First-principles data

With r2SCAN+rVV10, we obtain for a surface Ir atom (bonded to O and 9 Ir, and to O of the adsorbate; 1.1 Å below the adsorbate-free surface's top heavy atom; one of 2 alike) beside reacted H2O2 (split into 2 × OH (on Ir)) on Ir(111)-(2×2)-O (θ = 1/4, fcc sites) (coverage 0.98 per nm²) (remark: other products may be lower) a d_Ir-O of 2.04 Å, a d_min(Ir–Ir) of 2.57 Å, a maximum bond distance r_max(Ir–Ir) of 2.92 Å and an interatomic distance of the Ir-O bond (substrate to adsorbate) of 2.08 Å.